Simulation summary

DD-RSH-CAM with spin-orbit coupling run on trigonal LaMg2NbN4 in P3121, no. 152 finished: theoretical band gap = 3.79 eV
r2SCANh run on PbTiO3 in Pbam finished: theoretical band gap = 2.57 eV